DFT results

PBEsol ΔSCF on r²SCAN+rVV10 geometries run on clean (010)-oriented NiSi surface (Pnma convention, b shorter than a and c), surface Ni atom (bonded to 4 Si, and to In of the adsorbate; 0.1 Å below the adsorbate-free surface's top heavy atom; one of 2 alike) beside reacted InMe3 (split into CH3In (on Ni and Si) and 2 × CH3 (on Si)), surface coverage 0.89 nm⁻² (remark: its lab check passed, but had no case like this; the thin slab distorts; the surface is metastable, as it has a lower form; its calibration, in a metal, may not carry over; other products may be lower) finished: Ni 2p3/2 BE (vs. E_F, one-point calibration to experiment) = 852.85 eV
PBEsol ΔSCF on r²SCAN+rVV10 geometries run on bare (110) face of NiAl, surface Ni atom (bonded to 6 Al and 4 Ni, and to C of the adsorbate; 0.1 Å below the adsorbate-free surface's top heavy atom; one of 2 alike) beside reacted InMe3 (split into C2H6In (on Al and Ni) and CH3 (on Al and Ni)), surface coverage 1.08 nm⁻² (remark: its lab check passed, but had no case like this; other products may be lower) finished: Ni 2p3/2 BE (vs. E_F, one-point calibration to experiment) = 852.61 eV, nickel 2p3/2 core-electron binding energy shift (ΔCEBE) from the same level in the substrate = -0.26 eV